At the GGA-PBEsol level, the (101̄0) face of molybdenum monocarbide [P6₃/mmc] (d_slab = 10.0 Å) shows a work function of 4.57 eV. In experiments on MoC (phase not stated), the work function is 3.8 eV.

At the r²SCAN level, a (001)-oriented film of tungsten silicide (ca. 8 Å thick, outermost silicon exchanged for arsenic) shows a work function of 4.98 eV.